First-principles data

formula  symmetry  system  functional  remark  result
PdMnTe$_4$  C2/m, monoclinic  -  MACE-MPA-0 (machine-learned potential)  -  volume per atom 26 Å³ per atom
AlCoTi  I4mm, tetragonal  neutral Co vacancy (VCo), 27-atom cell  HSE12s  -  electronic DOS in a window of about ±0.4 eV centered on the Fermi energy 0.561 states/eV per atom
M-type lutetium tantalate  C2/c, monoclinic  Ca at the Ta position (CaTa), 1 in 4  GGA-PBEsol  -  net spin magnetic moment per cell 2.992 μ_B; max. atomic spin moment m$_s$ 0.482 μ_B
Sr$_2$HgPBi  P2$_1$/m, monoclinic  neutral Bi vacancy (VBi), 30-atom cell, from the pure elements  GGA-PBEsol  doubtful: it relaxed to a cell whose proportions differ from the given one's by over 8%  formation energy 1.6 eV